Simulation summary

formula  space group  method  mean density of states in a window of roughly ±0.4 eV centred on EF [states/eV per atom]
Cd2AgMgTe4  Ama2, No. 40  r2SCAN+SOC  0.432